Compound  Space group  Method  Result
Ba2 Lu1 O6 Sb1  Fm-3m  optB88-vdW  E_form -3.0 eV per atom
NiAgCu2  P4mm  PBEsol  direction-averaged ρλ 8.674 10⁻¹⁶ Ω m²; (ρλ)_ab 8.273 10⁻¹⁶ Ω m²; ρ0λ along c 9.604 10⁻¹⁶ Ω m²; Poisson's ratio (Hill) 0.371; polycrystalline longitudinal sound velocity 4.785 km s⁻¹; aggregate shear-wave velocity VS 2.167 km s⁻¹
Al1 Cu1 In4 S8  P-42m  HISS+SOC  theoretical Eg^dir 2.393 eV
Al2 As2 Cs2 S1  C2/m  B3LYP  min. optical phonon freq. at Γ (imag. as negative) 44.59 cm^-1